DFT results

Task: estimate the HSEsol result for WNb5Al2 (P-4m2).
Answer: D(E) averaged from about 0.2 eV below to about 0.2 eV above E$_{F}$ 0.756 states/eV per atom

Q: What does DFT (r2SCAN) give for Hf3W2C2N3 (R3m)?
A: The D(E) averaged from about 0.2 eV below to about 0.2 eV above E$_{F}$ is 0.386 states/eV per atom.